{"formula": "orthorhombic Pca2_1 Hf0.5Zr0.5O2 with Y and Gd on 6.25% and 6.25% of the cation sites and compensating V_O on 3.12% of the O sites", "case": "fully relaxed (zero stress), one Hf14Zr14Y2Gd2O62 SQS realization, single ferroelectric domain, Voigt axes 1 ∥ long lattice vector and 3 ∥ P counted from fluorite", "xc": "hybrid DFT (HSE06)", "remark": "not checked against measurements", "stiffness tensor element c11 [GPa]": 315, "stiffness tensor element c22 [GPa]": 381, "stiffness tensor element c33 [GPa]": 385, "stiffness tensor element c23 [GPa]": 130, "stiffness tensor element c13 [GPa]": 101, "stiffness tensor element c12 [GPa]": 133}
{"formula": "initially bare Ir(111), after adsorbing 7.9 F per nm²", "case": "removal of one surface atom as IrF4(g), 0.76 nm² cell", "xc": "RPBE//r²SCAN+rVV10", "remark": "not checked against measurements; an upper bound", "lowest removal energy found among the sites, with any ligands supplied by the surface [eV]": 3.03}
{"formula": "the aqueous oxidation of the Si-Si bond of SiF-Si under the dimer of a nine-atom cage cut from Si(100) and capped with H (a cluster model of silicon) by HO2⁻", "case": "3 further explicit waters, etchant at 1 mol/L, multistep oxidation", "xc": "ωB97M-V/C-PCM//B3LYP-D4", "remark": "this method missed its lab check", "Gibbs free energy barrier at 25 °C (largest rise from the reactants or any preceding minimum) [kJ mol⁻¹]": 27.8, "log10 of the Eyring rate constant per bond (s⁻¹) at 25 °C and 1 M etchant": 7.9}
{"formula": "non-crystalline TiO2 with 4.1 surface OH groups per square nanometer", "case": "reaction O-H* + MoCl5 → O-MoCl4* + HCl at a full inhibitor layer of trimethoxy(propyl)silane (bound by Si(nPr)(OMe)3 + H* → SiC5H13O2* + CH4O; 2.0 per nm²), less one molecule per cell,, 10 Pa gas pressure, 1.46 nm² cell", "xc": "transition-state theory on r²SCAN+rVV10", "remark": "not checked against measurements; one patch of a glass that a learned potential made; with estimated vibrations", "Arrhenius activation energy at 400 °C, relative to the adsorbed state [eV]": 1.11, "log10 of the forward prefactor in s⁻¹ at 400 °C, with the adsorbed state as the initial state": 13.2, "log10(k/s⁻¹) from the adsorbed state at 400 °C": 4.9, "log10(k_rev/s⁻¹) at 400 °C": 8.3, "log10 of the fraction of impinging molecules that react at 400 °C": -2.1}
{"formula": "amorphous SiOₓ with x = 1.5 (modelled as Si44O66)", "case": "reaction Si-O + H2O → Si-OH + H-O of one molecule with one Si-O bond, at one 1.64 Å bond picked for a low transition state, with the attacked Si bonded to 3 O and 1 Si, and the leaving O to 2 Si at an angle of 141° to the bond", "xc": "r²SCAN+rVV10", "remark": "not checked against measurements; the glass is a bond-switching model", "relative energy ΔE of the reactant complex (free gas + empty glass = 0) [eV]": -0.47}
{"formula": "Os2B3", "sg": "P63/mmc", "case": "relaxed using the r2SCAN functional", "xc": "DFT (r2SCAN)", "⟨vF⟩ [×10⁵ m/s]": 7.80}
{"formula": "the transition state of the gas-phase abstraction CoCl2 + H → CoCl + HCl", "case": "triplet path", "xc": "ωB97X-D3(BJ)", "breaking Co–Cl bond length [Å]": 2.13, "MBO of the breaking Co–Cl bond": 0.86, "forming H–Cl bond length [Å]": 1.73, "BO_Mayer(H–Cl) of the forming bond": 0.32}
{"formula": "non-crystalline HfO2 with 6.7 surface OH groups per square nanometer", "case": "reaction O-H* + Hf(NMe2)4 → O-Hf(NMe2)3* + HNMe2 (Hf(NMe2)4 = tetrakis(dimethylamido)hafnium) at a full inhibitor layer of CF3COOH (bound by CF3COOH + OH* → C2O2F3* + H2O; 4.2 per nm²), less one molecule per cell,, 10 Pa gas pressure, 1.19 nm² cell", "xc": "transition-state theory on ωB97M-V//r²SCAN+rVV10", "remark": "not checked against measurements; from a constrained structure, not a true saddle; one patch of a glass that a learned potential made; with estimated vibrations", "Arrhenius activation energy at 250 °C, relative to the adsorbed state [eV]": 0.45, "log10(k/s⁻¹) from the adsorbed state at 250 °C": 5.6, "log10(k_rev/s⁻¹) at 250 °C": 9.3, "log10 of the fraction of impinging molecules that react at 250 °C": -4.8}